First-principles data

ordered InTe0.5Se0.5 (P63mc), ultrathin sheet, 1 layer by rev-vdW-DF2 => formation energy -0.31 eV per atom
NaCl, substitutional Br impurity at the Cl site (Br(Cl)), 1 in 16 by MACE-MPA-0 (machine-learned potential) => substitution energy 0.45 eV
BiSb3Se2Te4, substitutional Ti impurity at the Sb site (Ti(Sb)) (site 2 of 3) in a sheet, 1 in 6 by LDA (remark: doubtful: the moment doesn't fit the electron count, so bands are partly filled on this k-mesh) => net spin moment of the cell 0.778 μB, largest spin moment on one atom 0.493 μB
L10 TiGa by PW91 => density of states within about 0.2 eV of the Fermi level 0.692 states/eV per atom, mean Fermi velocity 4.259 10⁵ m/s
ordered In0.5Ga0.5 (Pm-3m), substitutional Zn impurity at the Ga site (Zn(Ga)), 1 in 16 by PET-MAD-S 1.6 (machine-learned potential) => substitution energy 0.07 eV
ordered Ga0.5Al0.5Te (P3m1) by PBE+D3(BJ) => formation energy -0.30 eV per atom
ordered CdS0.2Se0.8 (R3m), (11-20)-oriented surface, 8.7 Å film by RPBE => ionization potential 5.74 eV
pyrite-type PdAs2, (001)-oriented surface, 12.0 Å film by PBEsol => surface energy 0.95 J/m²